| compound | space group | method | ΔE_f [eV atom⁻¹] |
|---|---|---|---|
| titanium aluminum nitride TiAlN₂ | P4/mmm | LDA | -1.74 |